{"compound": "InGa2P2As", "space_group": "Imm2", "system": "under uniaxial strain of -2.4% in the [100] direction", "method": "HSE06@PBE", "calculated lowest direct band-gap energy E_dir [eV]": 1.413}